First-principles data

r2SCAN predicts that a neutral Mg vacancy (site 1 of 3) in MgZnO2 [Cm] (36-atom cell, from the pure elements) has a defect formation energy of 9.0 eV.